Crystal; Space group; Functional; Volume [Å³/atom]
ZnSnO3 (zinc metastannate); Pnma, No. 62; PBE; 11.5